Simulation summary

When sphalerite-structure ZnO:(Na,In) with 16.7 at.% Na and 16.7 at.% In relative to all cations (0 GPa, Zn32Na8In8O48 quasirandom supercell, single configuration) is calculated with DFT (LDA) (remark: not checked against measurements), the total energy relative to the wurtzite structure is 5.1 meV per formula unit.
When (Li, Sc) co-doped layered hexagonal ZnO with 16.7% Li and 16.7% Sc on the cation sites, layers held flat (0 GPa, Zn32Li8Sc8O48 quasirandom supercell, single configuration) is calculated with DFT-PBEsol (remark: not checked against measurements), the total energy relative to the wurtzite structure is 29.2 meV per formula unit.
When layered hexagonal (held flat) ZnO with S on 8.33% of the anion sites (stress-free, Zn48O44S4 cell) is calculated with r2SCAN+rVV10 (remark: not checked against measurements), the total energy relative to the wurtzite structure is 151.5 meV per formula unit.
When Si/C co-substituted B1-Al0.67Sc0.33N (Si on 8.33% of cation sites, C on 8.33% of anion sites) (0 GPa, Al28Sc16Si4C4N44 quasirandom supercell, single configuration) is calculated with DFT-PBEsol (remark: the same calculation in r2SCAN+rVV10 missed its lab check), the total energy relative to the wurtzite structure is 116.1 meV per formula unit.